Simulation summary

1. As2CsO4Rb (space group Pmc21): r²SCAN crystal density 4.207 g/cm³, mean NN distance 2.041 angstrom, a 5.551 angstrom, b 7.635 angstrom, c lattice constant 8.052 angstrom, average distance from Rb to its 8 nearest neighbors 3.136 angstrom
2. (010) In2N5Sc3 surface (space group Immm), t_film = 4.6 Å: PET-MAD-S 1.6 (machine-learned potential) γ_surf 1.13 J/m²